Simulation summary

According to SevenNet-0+D3(BJ) (machine-learned potential), Ba₂CdF₆ (P3̄m1) (remark: without LO-TO splitting) has a highest zone-center phonon frequency of 426 cm-1. According to r2SCAN meta-GGA, CdHg5Te6 (P3m1) (-1.6% uniaxial strain along [0001]) (remark: without LO-TO splitting) has a highest zone-center phonon frequency of 149 cm-1. At the vdW-DF-cx level, W3S8O (Cmmm) (remark: without LO-TO splitting) shows a highest zone-center phonon frequency of 543 cm-1. According to r2SCAN meta-GGA, BiS₂Sc (C2/c) (remark: without LO-TO splitting) has a highest zone-center phonon frequency of 355 cm-1.